Simulation summary

r2SCAN predicts that a F_O-Mg_Al pair in sapphire (Al2O3) (charge state 0) (remark: such values missed their lab check, which had only other elements) has an initial-state Al 2p core-level shift ΔEB with respect to the perfect crystal for the atom at 2.4 Å from the defect centre of 0.29 eV, an initial-state Al 2p core-level shift ΔEB with respect to the perfect crystal for the atom at 2.6 Å from the defect centre of 0.37 eV, an initial-state Al 2p core-level shift ΔEB with respect to the perfect crystal for the atom at 2.8 Å from the defect centre of 0.41 eV and an initial-state Al 2p core-level shift ΔEB with respect to the perfect crystal for the atom at 3.2 Å from the defect centre of -0.18 eV.
PBE0-D3(BJ)/SMD//B3LYP-D4 with 12 explicit outer waters gives the aqueous equilibrium [ZrF(OH)3(H2O)2] ⇌ [ZrF(OH)4(H2O)]⁻ + H⁺ (remark: the same calculation in ωB97M-V/SMD missed its lab check; the method's mean absolute error on like measurements is 2.2 log units) a pKa value at 25 °C of 2.8.
LAK + Landauer transport gives interstitial S at a high-Σ asymmetric grain boundary in bcc Mo (Σ75, (3 -4 0)/(2 -11 10), 52.2°) (stability rank 2 (of 93 sites, from the most stable down) by ML interatomic potential, 0.67 solute atoms per nm² of area) (remark: the same calculation in r2SCAN missed its lab check on pure metals' clean boundaries) an excess specific resistance relative to the clean boundary of 0.028 fΩ m², a specific resistance of 1.03 fΩ m², a R̄ (incident from (3 -4 0) grain) of 54.2 %, a R̄ (incident from (2 -11 10) grain) of 53.5 % and a Landauer conductance per unit area of 0.5243 ×10¹⁵ S/m².
one-shot HSE06 on r²SCAN+rVV10 orbitals and geometries gives free-standing HfO2(111) (rhombohedral R3 parent phase, thickness of 5 cation layers) (indexed on a 5.1 × 5.1 × 5.1 Å cell, in-plane lattice relaxed, with areas as cut, bare, faces named by its polarization as cut) (remark: not checked against measurements) an energy of the parent bulk crystal relative to the bulk monoclinic (P21/c) phase of 211.0 meV per cation.
optB88-vdW//rev-vdW-DF2 predicts that the (10-11) surface of Pd2Si [P-62m] (outer planes as cut: Pd/Pd/Si/PdSi at depths of 0.0/0.5/0.7/1.2 Å) (remark: not checked against measurements) has an E_surf (at mid-range chemical potentials) of 1.56 J m⁻².
LAK on r²SCAN geometries gives a Ga atom (bonded to 4 O; 2.74 Å from the defect) at an O vacancy holding one H (charge +1; as H on metal; the missing O was bonded to 2 In and 2 Zn; nearest metals Zn at 1.8 Å, Zn at 1.8 Å, In at 2.6 Å, In at 2.7 Å and Ga at 2.8 Å) in amorphous InGaZnO4 (cooled at 270 K/ps) (remark: such values missed their lab check; a learned potential made the glass) a nuclear quadrupole coupling constant C_Q of ⁷¹Ga of -11.9 MHz.
PBEsol on rescaled r²SCAN geometries predicts that a freestanding 2.98-nm-thick (100)-oriented thin film of Ta [Im-3m, cubic] (18 monolayers, 300 K, transport along [011]) (remark: not checked against measurements) has a width-normalized ballistic conductance at ΔEF = -0.2 eV of 59.6 G₀/nm, a width-normalized ballistic conductance at ΔEF = -0.1 eV of 55.1 G₀/nm, a width-normalized ballistic conductance at ΔEF = +0.1 eV of 46.5 G₀/nm and a width-normalized ballistic conductance at ΔEF = +0.2 eV of 43.8 G₀/nm.
CCSD(T)//ωB97X-D3(BJ) predicts that the TeCl2 + Cl channel of gas-phase TeCl3 dissociation (remark: not checked against measurements) has a BDE at 0 K of 1.49 eV.
r²SCAN-D4//ωB97X-D3(BJ) predicts that gaseous TiCl3(StBu) (name: (tert-butanethiolato)trichlorotitanium) (remark: not checked against measurements; the ion is at best metastable) has a first adiabatic ionization energy of 8.82 eV.
PBEsol on r²SCAN geometries predicts that the model's 42 O atoms bonded to four Zr in the amorphous ZrO2 in a stack of amorphous ZrO2 between TiN(001) electrodes with 5.2 more O per nm² (remark: atoms' shifts narrowly missed their lab check; one small model of the interface; the shift's zero is unsure by a few tenths of an eV) has a mean O 1s binding energy shift in the initial-state approximation, relative to the average binding energy in amorphous ZrO2 at 3–5.5 Å from the metal of 0.12 eV, a min. initial-state O 1s BE shift vs. the mean BE in a-ZrO2, 3–5.5 Å from the metal of -0.23 eV and an O 1s ΔBE (initial state, max) vs. the a-ZrO2 average at 3–5.5 Å from the metal of 0.49 eV.
RPBE predicts that SiH4 on bare WC(0001) (W termination) (associative (non-dissociative) adsorption at 1.14 nm⁻²) (remark: the same calculation in r2SCAN+rVV10 missed its lab check; at best metastable, as a reacted form is lower in r2SCAN+rVV10) has an Ead (negative values indicate attraction to the surface) of -2.11 eV.
r2SCAN predicts that a Mg_Si-H_i pair in β-Si3N4 (charge 0, Cs symmetry, local vibrational mode: the 3rd highest of 3 found about its light atoms, mostly of atoms other than the defect's H, in a phonon gap) (remark: its lab check passed, but had no case like this; may lie within the host's longitudinal optical band) has a harm. freq. of 768 1/cm and a harmonic frequency ω with nitrogen-15 substituted for one nitrogen-14 atom at a distance of 1.03 Å from the defect's hydrogen of 757 1/cm.
PBE0-D3(BJ)//ωB97X-D3(BJ) gives the oxidative addition of NH3 to Rh(acac)(CO) to form RhH(acac)(NH2)(CO) in the gas phase (acac: acetylacetonate) (remark: the same calculation in ωB97M-V missed its lab check on transition metals' reaction enthalpies; a species has a lower, rearranged form) a molar reaction enthalpy ΔrH at T = 298 K of -33.6 kJ mol⁻¹.
r²SCAN+rVV10 predicts that a shorted capacitor of polar (Pca21) Hf0.5Zr0.5O2 (001) between Co-ended CoSi2(001) electrodes (8 cation planes thick, ordered alloy, fluorite-type CoSi2 strained to fit the film, abrupt single-domain model, polarization counted from cubic fluorite, polarized from bottom to top, with one O moved from the film's outermost layer into the electrode at the bottom interface, one per 53 Å², neutral cell, planes counted from the interface that the polarization points away from) (remark: not checked against measurements; the electrode is strained by up to 5.1%) has an avg. cation Bader charge, cation plane no. 7 of 2.67 e and an avg. cation Bader charge, cation plane no. 8 of 2.40 e.
PBEsol ΔSCF on r²SCAN geometries gives a Pt atom (bonded to 9 Pt at 2.69 to 3.02 Å and 2 Hf at 3.13 to 3.29 Å; 0.3 Å outside the electrode's outer plane) in a stack of monoclinic HfO2(010) between Pt(111) electrodes (remark: atoms' shifts narrowly missed their lab check; one small model of the interface) a relative Pt 4f binding energy (mean line inside the electrode set to zero) of -0.19 eV, an initial-state (IS) term of the Pt 4f core-level shift (CLS) with the mean line inside the electrode set to zero of -0.53 eV and a final-state contribution to the Pt 4f core-level shift relative to the mean line inside the electrode of 0.34 eV.
r²SCAN+rVV10 predicts that the band of the umbrella of CH3 bonded to Si (3 modes per cell) at the reacting site after the step O-H* + SiMe3(NMe2) → O-SiMe3* + HNMe2 on hydroxylated wurtzite ZnO(0001) (5.6 bridging OH/nm²) (simulation cell of 1.1 nm²) (remark: such values missed their lab check in r2SCAN+rVV10; the slab has an unscreened polarization field; the product may have lower forms) has a mean harmonic wavenumber weighted by IR intensity of 1249 1/cm and a harmonic band position after H → D exchange of 994 1/cm.